Computed values

## TiGeO4(100) (#119), 5.6 Å film
DFT-PBEsol results
ionization energy: 6.78 eV